Computed values

Task: estimate the r2SCAN+SOC result for YSc3Si6Ge6 [Cm] (remark: doubtful: it includes the strain energy of another functional's geometry).
Answer: enthalpy of mixing ΔH_mix from the C2/m end members Y₂Si₃Ge₃ and Sc₂Si₃Ge₃ 9.595 meV/atom